Crystal  Symmetry  Case  Functional  Remark  Result
monoclinic (P21/c) ZrO2 with Gd on 6.25% of the cation sites and Nb on 6.25% of the cation sites  -  stress-free, one quasi-random Zr28Gd2Nb2O64 cell  GGA-PBEsol  not checked against measurements  total energy difference with respect to the polar Pca2_1 polymorph -43.5 meV per formula unit
hydrogen-passivated Si<sub>0.5</sub>Ge<sub>0.5</sub>(100)-(2×1) surface with a single H on every dimer atom  -  reaction Ge-H* + aniline → Ge-NHPh* + H2, 1.22 nm² cell, gas at 10 Pa  transition-state theory on rev-vdW-DF2//r²SCAN+rVV10  this method missed its lab check on sticking probabilities; from a constrained structure, not a true saddle; one random arrangement of the alloy; with estimated vibrations  log10 of the site-normalised net rate (s⁻¹) at 150 °C, parallel reactions not considered -19.0; log10 of the site-normalised net rate (s⁻¹) at 250 °C, parallel reactions not considered -15.5; log10 of the site-normalised net rate (s⁻¹) at 350 °C, parallel reactions not considered -13.1; log10 of the site-normalised net rate (s⁻¹) at 450 °C, parallel reactions not considered -11.4
dissociation step *Al(CH<sub>2</sub>CHCH<sub>2</sub>)I<sub>2</sub> → *AlI<sub>2</sub> + *CH<sub>2</sub>CHCH<sub>2</sub> on the (110) facet of RhAl terminated by both Al and Rh  -  -  rev-vdW-DF2  this method puts whole depositions too far uphill; a pose with a barely broken bond is lower  reaction energy with each species adsorbed separately 0.17 eV
gas-phase ion-pair formation e⁻ + ZrCpMe2 → ZrCpMe⁺ + CH3⁻ + e⁻  -  -  ωB97M-V//ωB97X-D3(BJ)  not checked against measurements  E<sub>th</sub> (thermochemical, 0 K) 8.72 eV
cubic RhSi  P2<sub>1</sub>3  freestanding [111]-oriented nanowire, 1.04 nm in diameter,, 54 atoms per repeat, as Rh27Si27  r²SCAN  not checked against measurements; partly reconstructed from the ideal cut  E − E<sub>bulk</sub> per atom at 0 K 0.625 eV per atom; surface excess energy based on nominal area at 0 K 2.03 J/m^2
InGaZnO<sub>4</sub> quenched into the amorphous state at 3 K ps⁻¹  -  O atom (bonded to 1 In and 3 Zn; 3.43 Å from the defect) at interstitial H (charge -1; as a hydroxyl; nearest metals Zn at 2.3 Å, Zn at 2.6 Å, Zn at 2.6 Å, In at 2.7 Å and Zn at 2.9 Å)  r²SCAN  not checked against measurements; a learned potential made the glass; metals trap two of the electrons, and in HSE06 such forms are almost never as stable as charge +1; includes a lasting rearrangement of the glass; without the cell's charged background, about 0.2 eV higher per unit of positive charge; with the core hole its sign may differ  ΔE<sub>B</sub>(O 1s, initial state) with respect to the pristine-film O average -0.04 eV; defect-induced initial-state shift in the O 1s binding energy of the same atom 0.43 eV
baddeleyite-type (P21/c) Hf<sub>0.5</sub>Zr<sub>0.5</sub>O<sub>2</sub> with La substituting 6.25% of the cations, dopant-compensating vacancies on 1.56% of the O sites and additional uncompensated vacancies on 1.56% of the O sites  -  stress-free, one quasi-random Hf15Zr15La2O62 cell  r²SCAN+rVV10  the gap is narrow, which makes responses unsure  average Born effective charge of La 4.00 e; average Born effective charge of Hf 5.18 e; average Born effective charge of Zr 5.17 e; average Born effective charge of O -2.63 e
Hf4CuP  P4/mcc  r2SCAN structure  LAK + Boltzmann transport with a constant mean free path  not checked against measurements  transverse ordinary magnetoresistance Δρ/ρ<sub>0</sub> (three-axis mean, B × mean free path = 100 T·nm) 5.6 %; transverse ordinary magnetoresistance Δρ/ρ<sub>0</sub> (three-axis mean, B × mean free path = 1000 T·nm) 110 %; longitudinal Lorentz-force magnetoresistance Δρ/ρ<sub>0</sub> (three-axis mean, B × mean free path = 100 T nm) 2.6 %; longitudinal Lorentz-force magnetoresistance Δρ/ρ<sub>0</sub> (three-axis mean, B × mean free path = 1000 T nm) 31 %
gas-phase dissociative electron attachment e⁻ + SnMe3(dmae) → SnMe3 + dmae⁻  -  dmae: 2-dimethylaminoethoxo  r²SCAN-D4//ωB97X-D3(BJ)  not checked against measurements  E<sub>th</sub> (thermochemical, 0 K) 1.67 eV
amorphous In-Ga-Zn oxide (In:Ga:Zn = 3:1:1)  -  O atom (bonded to 4 In; 3.91 Å from the defect) at interstitial H (charge +1; as a hydroxyl; nearest metals In at 2.4 Å, In at 2.5 Å, In at 2.6 Å, Ga at 3.1 Å and In at 3.1 Å)  r²SCAN  not checked against measurements; a learned potential made the glass; without the cell's charged background, about 0.2 eV higher per unit of positive charge; with the core hole its sign may differ  ΔE<sub>B</sub>(O 1s, initial state) with respect to the pristine-film O average 0.03 eV; defect-induced initial-state shift in the O 1s binding energy of the same atom 0.11 eV
hydroxyl-terminated α-Al<sub>2</sub>O<sub>3</sub>(0001), 15.3 bridging OH per nm²  -  reaction O-H* + SiH2I2 → O-SiH2I* + HI (first ligand exchange), 1.37 nm² cell  RPBE//r²SCAN+rVV10  not checked against measurements  adsorption energy before reaction (negative if bound) 0.46 eV; energy change on going from the separated reactants to the separated products 0.43 eV; reaction energy at the most stable site found, from separated reactants to separated products 0.24 eV
bond-breaking step that turns adsorbed CH<sub>3</sub>CH(CH<sub>3</sub>)NH<sub>2</sub> into adsorbed CH<sub>3</sub>CH(CH<sub>3</sub>)NH plus hydrogen adatom on Ni/Si-terminated NiSi(111)  -  -  r²SCAN+rVV10//rev-vdW-DF2  not checked against measurements  reaction energy with each species adsorbed separately -0.42 eV
unsupported 8-cation-layer HfO<sub>2</sub> (112) slab cleaved from the tetragonal P42/nmc phase  -  indexed on a 3.6 × 3.6 × 5.2 Å cell, with 2 H2O taken up on each face per 36 Å² cell  r²SCAN+rVV10  not checked against measurements; it may have no barrier to the lower form; only metastable  deviation of the cation interplanar spacing d_1,2 from its bulk value (planes indexed from the surface, averaged over the two film surfaces) -7.5 %; deviation of the cation interplanar spacing d_2,3 from its bulk value (planes indexed from the surface, averaged over the two film surfaces) 3.5 %; deviation of the cation interplanar spacing d_3,4 from its bulk value (planes indexed from the surface, averaged over the two film surfaces) -0.2 %; deviation of the cation interplanar spacing d_4,5 from its bulk value (planes indexed from the surface, averaged over the two film surfaces) 0.1 %
reaction of Ga(CH<sub>3</sub>)<sub>3</sub> with N<sub>2</sub>H<sub>4</sub> to form Ga(NH<sub>2</sub>NH)(CH<sub>3</sub>)<sub>2</sub> and CH<sub>4</sub> in the gas phase  -  -  r²SCAN-D4//ωB97X-D3(BJ)  -  enthalpy of reaction at 298 K -70.9 kJ/mol
product complex (PC) for the abstraction IrF<sub>6</sub>(g) + CH<sub>3</sub>(g) → IrF<sub>5</sub>(g) + CH<sub>3</sub>F(g)  -  triplet  ωB97X-D3(BJ)  -  ΔS(298 K, 1 bar) relative to separated reactants -107.4 J/(mol K); Hirshfeld group charge Q of the atoms originating from the first reactant -0.29 e; fragment spin population of reactant 1 2.00
diffusion of O toward the bulk at the Al-terminated θ-CuAl<sub>2</sub>(001) surface  -  1.4 O atoms/nm², from its most stable site up to 2.15 Å deep to that 2.15 to 5 Å deep  rev-vdW-DF2 + harmonic transition-state theory  not checked against measurements  base-10 logarithm of the rate constant in s⁻¹ at 200 °C 1.2; base-10 logarithm of the rate constant in s⁻¹ at 300 °C 3.3; base-10 logarithm of the rate constant in s⁻¹ at 400 °C 4.8
non-crystalline In–Ga–Zn oxide with [In]:[Ga]:[Zn] = 2:3:1  -  O atom (bonded to 3 Ga; 3.43 Å from the defect) at an O vacancy (charge 0; the missing O was bonded to 1 In and 3 Ga; nearest metals In at 1.8 Å, Ga at 2.0 Å, Ga at 2.3 Å, Ga at 2.3 Å and Zn at 3.5 Å)  r²SCAN  not checked against measurements; a learned potential made the glass; with the core hole its sign may differ  ΔE<sub>B</sub>(O 1s, initial state) with respect to the pristine-film O average 0.58 eV; defect-induced initial-state shift in the O 1s binding energy of the same atom 0.10 eV
an adatom of H on free-standing monolayer GaS  -  -  rev-vdW-DF2  the same atoms are lower as another defect; one charge is never the lowest in HSE06 (negative U); such values missed their lab check  transition level ε(+/0) measured from the VBM 1.57 eV; transition level ε(+/0) measured down from the CBM 0.85 eV; charge-state transition energy E(+1/0) on the absolute vacuum scale -4.87 eV; transition level ε(0/-) measured from the VBM 1.51 eV; transition level ε(0/-) measured down from the CBM 0.92 eV; charge-state transition energy E(0/-1) on the absolute vacuum scale -4.93 eV
gaseous SiH3(nBu)⁺  -  doublet, cation of: butylsilane  ωB97X-D3(BJ)  -  highest Hirshfeld spin population ρ<sub>spin</sub> of an individual monatomic H ligand on the central Si 0.04; Hirshfeld spin population on the butyl ligand 0.74
gaseous WMe  -  name: methyltungsten  PBE0-D3(BJ)//ωB97X-D3(BJ)  -  electronic energy of the quartet relative to the sextet 0.72 eV
polar o-phase (Pca21) Hf<sub>0.5</sub>Zr<sub>0.5</sub>O<sub>2</sub> (001) layer between two grounded Si-terminated MoSi<sub>2</sub> (001) contacts  -  8 cation planes thick, ordered alloy, tetragonal MoSi2 strained to fit the film, abrupt single-domain model, polarization counted from cubic fluorite  HSE06 band edges on the r²SCAN+rVV10 line-up  this method missed its lab check  E<sub>C</sub> − E<sub>F</sub> at the interface that the polarisation points away from 1.96 eV; Schottky barrier for electrons Φ<sub>Bn</sub> (P toward the contact) 2.64 eV; hole Schottky barrier height with polarization pointing away from the interface 3.83 eV; p-type SBH (polarization into the interface) 3.15 eV
Si  Fd-3m  interstitial O at the coherent twin boundary on (111), charge 0, relative to its lowest site in the bulk  PBEsol on rescaled r²SCAN geometries (VASP)  not checked against measurements  site energy ΔE for 2-fold Si coordination, 0.0 Å from the central plane of the planar defect 0.012 eV
aqueous Si(SiH<sub>3</sub>)<sub>2</sub>(OH)-H + H2O reaction (Si-H cleavage, Si cluster model)  -  3 further explicit waters, in pure water, associative path  PBE0-D3(BJ)/SMD//B3LYP-D4  this method missed its lab check; in ωB97M-V/SMD it lies below a neighboring minimum, so is no barrier from that side  Gibbs activation energy ΔG‡ of TS1 measured from the separate reactants (2 H transfers with formation of the Si-O bond, 25 °C) 80.9 kJ/mol
clean tungsten (110) surface  -  bis(ethylbenzene)molybdenum adsorbed on a full inhibitor layer of pyridine (bound by pyridine → C5H4N* + ½ H2; 4.7 per nm²), 1.48 nm² cell, gas at 10 Pa  transition-state theory on r²SCAN+rVV10  not checked against measurements; a structure isn't fully relaxed; with estimated vibrations  log10(equilibrium coverage) of the molecularly adsorbed species at 250 °C, as a fraction of sites and with reactions neglected -7.9
F at an interstitial site in amorphous In-Ga-Zn oxide (In:Ga:Zn = 1:3:2 at. ratio)  -  at a site where it rests at charge -1 as a fluoride ion, with F bonded to Ga at 1.93 Å, Zn at 2.34 Å, Fermi level at the conduction band minimum, against ½F2  r²SCAN  a learned potential made the glass; not checked against measurements; one site in one model  defect formation energy, q = -1 -3.60 eV
gas-phase reaction SiCl(CH3)3 + HOSiH2OSiH2OH → Si(CH3)3(OSiH2OSiH2OH) + HCl  -  second reactant: a molecular model of a pair of neighbouring silanols; surface modeled: silica  ωB97X-D3(BJ)  -  R_Si–Cl (reacting bond in reactant 1) 2.08 Å; Si–Cl Mayer bond order in the first reactant (reacting bond) 1.09; q<sub>Hirshfeld</sub>(Si) in the first reactant 0.39 e; H-O distance (shorter reacting bond in the second reactant) 0.96 Å; H-O Mayer bond order (shorter reacting bond in the second reactant) 0.94; H-O distance (longer reacting bond in the second reactant) 0.97 Å
proton bound to O at the head-to-tail 90° domain wall on (011) in polar orthorhombic (Pca21) HfO2  -  a twin that exchanges b and c, by the operation (a,c,b), charge +1, defect at (0.25, 0.75, 0.75) of the non-polar parent's cell, 3-fold O site, one defect per 74 Å² of wall  r²SCAN+rVV10  -  min. H bond length (most stable DW site) 1.00 Å; Bader atomic charge of H in the minimum-energy configuration at the domain wall 0.60 e; minimum bond length at H in the domain where the defect is lowest in energy 0.97 Å; Bader charge on H in the energetically favored domain 0.57 e
bixbyite In<sub>2</sub>O<sub>3</sub>  Ia-3  substitutional Co impurity at the In site (Co<sub>In</sub>), charge 0, spin 2, on the In site with 6 O at a mean 2.18 Å, about S6 symmetry, nucleus: O with 4 In at 2.14 to 2.21 Å, 4.52 Å from the atom with the most spin, mean of 6 alike  HSE  -  isotropic hyperfine parameter a for ¹⁷O -0.35 MHz; ¹⁷O dipolar hyperfine coupling T (A∥ = a<sub>iso</sub> + 2T) -0.28 MHz; electric quadrupole interaction constant eQV_zz/h of O-17 1.32 MHz; EFG asymmetry parameter η 0.43; atomic spin population (Voronoi partitioning) 0.005 electrons; local p-channel spin population (PAW-sphere projection) 0.004 electrons
clean copper (111) surface  -  reaction Hf(NMe2)4 → Hf(NMe2)3* + NMe2* (Hf(NMe2)4 = tetrakis(dimethylamido)hafnium) at a full inhibitor layer of 1-hexyne (bound by BuCCH → C6H9* + ½ H2; 6.1 per nm²), 1.48 nm² cell  r²SCAN+rVV10  not checked against measurements; a surface atom is drawn up, over an unknown barrier; from a constrained structure, not a true saddle; its electronic state is in doubt  apparent barrier (transition state vs. separated reactants) 3.82 eV; energy barrier with respect to the adsorbed state 4.29 eV
clean GaN (11-20)  -  neutral Al atom on Ga's site, 1.14 nm² cell  RPBE//r²SCAN+rVV10  r2SCAN+rVV10 missed its lab check  segregation energy from the fifth atomic layer to the top atomic layer (negative if favourable) 0.39 eV; segregation energy from the fifth atomic layer to the second atomic layer (negative if favourable) -0.01 eV; E<sub>seg</sub> (atomic layer 5 → 3, negative if favorable) 0.02 eV; segregation energy from the fifth atomic layer to the fourth atomic layer (negative if favourable) -0.01 eV
bare Ru(0001)  -  Cl atom (bonded to 3 Ru of the surface; one of 2 alike) of the adsorbed product of the step MoO2Cl* → MoO2* + Cl* (earlier: MoO2Cl2 dissociates at its bond to Cl), coverage 0.99 per nm²  r²SCAN ΔSCF on r²SCAN+rVV10 geometries  not checked against measurements; the product may have lower forms  Cl 2p3/2 core-level shift (CLS) from Cl bound to Mo in gas-phase MoO<sub>2</sub>Cl<sub>2</sub> after conversion to the vacuum scale by adding the adsorbate-free surface's work function -2.73 eV; initial-state contribution to the Cl 2p3/2 core-level shift relative to Cl bonded to Mo in gas-phase MoO<sub>2</sub>Cl<sub>2</sub>, with the work function of the adsorbate-free surface added 0.34 eV; screening term in ΔE<sub>B</sub>(Cl 2p3/2) relative to Mo-bound Cl in MoO<sub>2</sub>Cl<sub>2</sub>(g), with the adsorbate-free work function φ added to the Fermi-referenced E<sub>B</sub> -3.07 eV
aqueous-phase [VOCl<sub>2</sub>(OH)(H<sub>2</sub>O)<sub>2</sub>]  -  distorted octahedral, singlet  B3LYP-D4/C-PCM with no outer waters  -  harmonic wavenumber of the highest-frequency mode 3830 cm^-1